DFT results

HSE06 predicts that tetragonal CGe₂NbPb₂ (I4̄m2, no. 119) has a mean density of states in a window of roughly ±0.2 eV centred on E_F of 0.403 states/eV per atom.
r²SCAN gives orthorhombic CN₃V₄ (Pmm2, no. 25) (on the lattice of Ta4CN3) a mean density of states in a window of roughly ±0.2 eV centred on E_F of 0.769 states/eV per atom.
r2SCAN+rVV10 gives ZrV4Hf (F-43m) (on the lattice of ZrV4W) (remark: doubtful: the average over energy may be far from the value at the Fermi level itself, and can even change the other way) a mean density of states in a window of roughly ±0.2 eV centred on E_F of 1.721 states/eV per atom.
r²SCAN gives hexagonal AlCu₂SiZn₄ (P6̄m2, no. 187) (on the lattice of Pt2Zn4AlSi) a mean density of states in a window of roughly ±0.2 eV centred on E_F of 0.285 states/eV per atom.